Within LAK on r2SCAN geometries, an H atom (neighbours In at 1.72 Å (which has 4 O), In at 2.12 Å (3 O); nearest O at 2.83 and 3.07 Å) at an O vacancy holding one H (charge -1; as H on metal; the missing O was bonded to 2 In and 1 Zn; nearest metals In at 1.9 Å, Zn at 2.2 Å, In at 2.2 Å, Ga at 3.3 Å and Ga at 3.6 Å) in amorphous InGaZnO4 (remark: such values missed their lab check, which had only other elements; a learned potential made the glass; it may ionize in a larger cell; metals trap two of the electrons, and in HSE06 such forms are almost never as stable as charge +1; includes a lasting rearrangement of the glass) is found to have a quadrupole coupling C_Q of ²H of 0.082 MHz and a field-gradient asymmetry η of 0.06.